According to vdW-DF-cx, Zr2ZnSi (space group C2) has a near-Fermi-level density of states (DOS, window half-width ≈ 0.4 eV) of 0.676 states/eV per atom.
At the BEEF-vdW level, Ni substituting for Au in Y2Rh3Au (space group No. 166) (1 in 4) shows a near-Fermi-level density of states (DOS, window half-width ≈ 0.4 eV) of 0.790 states/eV per atom.